Calculated properties

With r2SCAN shifted to the HSE06 gap, we obtain for tetragonal Li2PaNpN4 (I-4m2) a theoretical onset above band gap of 0.02 eV, an onset of direct absorption at 10 per μm of 3.07 eV, a direct absorption at 589 nm of 0.00 per μm and an efficiency of an ideal solar cell 0.5 μm thick by direct absorption of 19.2 %.
With r2SCAN shifted to the HSE06 gap, we obtain for rhombohedral K3Cu3As2 (R-3m) a theoretical onset above band gap of 0.01 eV, an onset of direct absorption at 10 per μm of 2.42 eV, a direct absorption at 589 nm of 2.4 per μm and an efficiency of an ideal solar cell 0.5 μm thick by direct absorption of 21.2 %.